{"compound": "LaYBiTe", "space_group": "No. 160", "method": "r2SCAN", "electronic density of states near the Fermi level (within about 0.2 eV) [states/eV per atom]": 0.437, "mean Fermi velocity ⟨vF⟩ [10⁵ m/s]": 6.135}
{"compound": "(110)-oriented ScAgCuIn surface", "space_group": "No. 216", "system": "6.9 Å film", "method": "HSE12", "electronic density of states near the Fermi level (within about 0.2 eV) [states/eV per atom]": 0.416}
{"compound": "(110)-oriented RuRhAl2 surface", "space_group": "No. 225", "system": "10.5 Å film", "method": "LDA", "remark": "doubtful", "electronic density of states near the Fermi level (within about 0.2 eV) [states/eV per atom]": 0.488}
{"compound": "YScGe2", "space_group": "Pmc21", "system": "(010) surface, 16.7 Å film", "method": "HSE12", "electronic density of states near the Fermi level (within about 0.2 eV) [states/eV per atom]": 0.387}
{"compound": "(100)-oriented IrPt surface", "space_group": "No. 129", "system": "5.5 Å film", "method": "r2SCAN", "electronic density of states near the Fermi level (within about 0.2 eV) [states/eV per atom]": 1.038}
{"compound": "(10-10)-oriented Ca2Cu3Ga surface", "space_group": "No. 194", "system": "13.8 Å film", "method": "r2SCAN", "electronic density of states near the Fermi level (within about 0.2 eV) [states/eV per atom]": 0.439}
{"compound": "CrZn4", "space_group": "No. 87", "method": "vdW-DF", "electronic density of states near the Fermi level (within about 0.2 eV) [states/eV per atom]": 0.352, "spin polarisation near the Fermi level [%]": -13.02, "maximum local spin moment [μB]": 3.532}
{"compound": "Ni4Al", "system": "(001)-oriented slab, about 7 Å thick, with Mo for the outermost Al", "method": "PBEsol", "electronic density of states near the Fermi level (within about 0.2 eV) [states/eV per atom]": 1.093}
{"compound": "MgIn2P2", "space_group": "P63/mmc", "method": "LDA", "electronic density of states near the Fermi level (within about 0.2 eV) [states/eV per atom]": 0.071}
{"compound": "(10-10)-oriented HfMo2N3 surface", "space_group": "No. 182", "system": "8.7 Å film", "method": "PBEsol", "electronic density of states near the Fermi level (within about 0.2 eV) [states/eV per atom]": 0.472}
{"compound": "(100)-oriented PtB surface", "space_group": "No. 139", "system": "9.5 Å film", "method": "HISS+SOC", "electronic density of states near the Fermi level (within about 0.2 eV) [states/eV per atom]": 0.217}
{"compound": "Mg4ZrAg5", "space_group": "P4/mmm", "system": "(101) surface, 12.4 Å film", "method": "AM05", "remark": "doubtful", "electronic density of states near the Fermi level (within about 0.2 eV) [states/eV per atom]": 0.462}
{"compound": "(100)-oriented Pd5Au2Sb surface", "space_group": "No. 139", "system": "8.2 Å film", "method": "PBEsol", "remark": "doubtful", "electronic density of states near the Fermi level (within about 0.2 eV) [states/eV per atom]": 0.606}
{"compound": "Ba3Ag2Sn2", "system": "(001) film, about 8 Å thick (on the ordered crystal's own axes), with In for the outermost Sn", "method": "r2SCAN", "electronic density of states near the Fermi level (within about 0.2 eV) [states/eV per atom]": 1.089}
{"compound": "BaPdGe3", "system": "(100)-oriented slab, about 9 Å thick, with Ni for the outermost Pd", "method": "r2SCAN", "remark": "doubtful", "electronic density of states near the Fermi level (within about 0.2 eV) [states/eV per atom]": 0.434}
{"compound": "TiNi4Al5", "space_group": "P4/mmm", "method": "LDA", "electronic density of states near the Fermi level (within about 0.2 eV) [states/eV per atom]": 0.493}
{"compound": "UWC2", "space_group": "Pnma", "system": "(001) surface, 5.5 Å film", "method": "r2SCAN", "electronic density of states near the Fermi level (within about 0.2 eV) [states/eV per atom]": 0.986}
{"compound": "(110)-oriented Ta8Sn surface", "space_group": "No. 139", "system": "13.9 Å film", "method": "HSE06", "electronic density of states near the Fermi level (within about 0.2 eV) [states/eV per atom]": 0.730}
{"compound": "PtPd", "space_group": "P-6m2", "system": "(11-20) surface, 12.2 Å film", "method": "HSE12", "remark": "doubtful", "electronic density of states near the Fermi level (within about 0.2 eV) [states/eV per atom]": 0.797}
{"compound": "BaGdO2", "space_group": "R-3m", "system": "(11-20) surface, 5.3 Å film", "method": "PBEsol+SOC", "electronic density of states near the Fermi level (within about 0.2 eV) [states/eV per atom]": 0.727, "maximum local spin moment [μB]": 6.751, "maximum absolute local orbital moment [μB]": 0.101}
{"compound": "CrTi2ZrN4", "space_group": "R3m", "system": "(11-20) surface, 6.1 Å film", "method": "r2SCAN", "electronic density of states near the Fermi level (within about 0.2 eV) [states/eV per atom]": 0.308, "spin polarisation near the Fermi level [%]": -2.54, "maximum local spin moment [μB]": 3.150}
{"compound": "(001)-oriented La3In2Ga2 surface", "space_group": "No. 12", "system": "7.8 Å film", "method": "HSE06", "electronic density of states near the Fermi level (within about 0.2 eV) [states/eV per atom]": 0.728}
{"compound": "(100)-oriented NbWMo4 surface", "space_group": "No. 35", "system": "9.5 Å film", "method": "HISS", "electronic density of states near the Fermi level (within about 0.2 eV) [states/eV per atom]": 0.597}
{"compound": "(100)-oriented BaMg2Sn2 surface", "space_group": "No. 129", "system": "4.9 Å film", "method": "HSE06", "remark": "doubtful", "electronic density of states near the Fermi level (within about 0.2 eV) [states/eV per atom]": 0.352}